Calculations on SnGeTi2O8 (P3) with B3LYP (remark: doubtful: it includes the strain energy of another functional's geometry) yield an energy of mixing from GeTiO4 and SnTiO4 in the P312 structure of 1.327 meV/atom.